Y₆NiBr₁₀ (P1̄) by r2SCAN -> cell volume per atom 31 Å3/atom
Rh₃Ni₂Pt₂ (Cmcm) by r2SCAN (remark: doubtful) -> cell volume per atom 13 Å3/atom
ZrTa₇C₄ (P3m1) by HSEsol -> cell volume per atom 14 Å3/atom
Ir₂Bi₂TeS (P2₁) by HSE06 -> cell volume per atom 21 Å3/atom